[SevenNet-0 (machine-learned potential)] trigonal intermetallic AgCuAl (space group P3m1): volume per atom = 15.2 A^3/atom
[RPBE] NiAs-type NiTe (space group P63/mmc): N(E) within ~0.2 eV of E_F = 0.669 states/eV per atom
[PBEsol] hexagonal titanium zirconium nitride (TiZrN2) (space group P-6m2): electron-phonon resistivity at 300 K = 15.7 μΩ-cm
[WC] trigonal VTiCN (space group P3m1): N(E) within ~0.2 eV of E_F = 0.297 states/eV per atom, average electron speed at the Fermi level = 3.321 10⁵ m/s